First-principles data

ordered Cs₁.₅K₀.₅LiP (space group Pm), +3.38% shear strain between [001] and [010] by PET-OMAD-S (machine-learned potential) => energy relative to the unstrained cell 0.999 meV/atom, shear stress 0.290 GPa
NiTi₂La (space group P4/mmm) by HSE06 (remark: without LO-TO splitting) => highest zone-center phonon 199 cm⁻¹
Hg₂GeTe₄ (space group I4̄2m) by rev-vdW-DF2 => shear modulus (Hill average) 10.46 GPa, Young's modulus (Hill average) 27.50 GPa, elastic constant C11 37.02 GPa, elastic constant C12 14.41 GPa, elastic constant C13 22.07 GPa
PdPtF6 (space group R-3), +1% uniaxial strain along [0001], other dimensions held by PBEsol => calculated band gap 0.00 eV
MoNaLiS₄ (space group I4̄) by r²SCAN => density 2.112 g/cm³, mean distance to the nearest neighbour 2.313 Å, lattice constant a 6.239 Å, lattice constant c 10.26 Å, mean distance from the S site to its 2 nearest neighbours 2.322 Å
AlCuIr₂ (space group P4mm) by BLYP => formation energy -0.24 eV per atom
Ta2NbV2N5 (space group P3m1) by r2SCAN+SOC => calculated band gap 0.00 eV
ordered Sn₀.₈Ge₀.₁Si₀.₁ (space group I4̄) by HSE03 => calculated band gap 0.00 eV